DFT results

Re2B3 (P6_3/mmc, hexagonal) by DFT-r2SCAN -> mass density 13.90 g/cc, energy relative to competing phases 14 meV atom⁻¹, cohesive energy 7.14 eV/atom, density of states at the Fermi energy 0.31 per eV per atom